Simulation summary

Formula; Space group; Functional; Remark; Result
CaS (100)/RbLuS2 (10-11), lattice match 2; -; r²SCAN+rVV10; -; "work of separation 0.328 J/m²; minimum atom–atom distance between film and substrate 2.99 Å; interface dipole potential 1.24 eV"
CdBr2 (0001) [4H polytype]/RbHoSe2 (10-14), lattice match 3; -; r²SCAN+rVV10 with HSE06 band edges; 4f levels left out; "valence band discontinuity ΔEv (positive if higher in CdBr2) -3.03 eV; conduction band discontinuity ΔEc (positive if higher in CdBr2) -1.71 eV"
Al7Re20Zn3; Cmmm, orthorhombic; r²SCAN+rVV10; -; "W_adh with MgO(001) (DFT, r²SCAN+rVV10) 2.82 J/m²; r2SCAN+rVV10 wetting ratio with MgO(001) 0.49"
Ba3Cd2Sb2F4; I4/mmm; r²SCAN+rVV10; -; "modulus of rigidity 26 GPa; Young's modulus of elasticity 66 GPa"
Cr5B3 (101)/ZnSnP2 (100); -; r²SCAN+rVV10; -; "minimum atom–atom distance between film and substrate 2.26 Å; interface dipole potential -0.289 eV"
GaAs (100)/BeTe (100), lattice match 2; -; r²SCAN+rVV10 with HSE06 band edges; -; "valence band discontinuity ΔEv (positive if higher in GaAs) 0.0116 eV; conduction band discontinuity ΔEc (positive if higher in GaAs) -1.07 eV"
bilayer with WSeTe on top of PtSSe; -; HSE06 with r²SCAN's spin-orbit shift; -; "calculated Eg(PtSSe) 2.11 eV; calculated Eg(WSeTe) 1.49 eV"
AlPO4 (0001)/SiO2 (101) (P41212); -; r²SCAN+rVV10; -; "minimum atom–atom distance between film and substrate 1.66 Å; interface dipole potential -1.27 eV"